Formula  Symmetry  Case  Theory  Calculated largest spacing between adjacent energy levels near the Fermi level [eV]  Calculated highest occupied to lowest unoccupied eigenvalue gap [eV]
NaHgPO₄  No. 63  -  r2SCAN  2.207  2.207
AsSe₂  No. 12  antimony substitutional on selenium (site 3 of 4), 1 of 24 replaced  LDA  0.251  0.000
Ba₂VPO₇  No. 8  neutral native oxygen interstitial, 33-atom supercell  DD-r2SCANH  6.564  6.564
MgZrTiO₅  No. 36  -  evGW0@r2SCAN  6.062  6.062
Ga₇As₆Sb  No. 8  -  SCAN0  1.161  1.161
In2GeSiO7  Cm  -  LAK  3.418  3.418
In3SbTe6  P21/m  Se substituting for Te (site 1 of 6), 1 in 24  HISS  0.597  0.597
InGa7P6As2  Cm  Al substituting for Ga (site 4 of 7), 14.3% Al  HSE06  2.007  2.007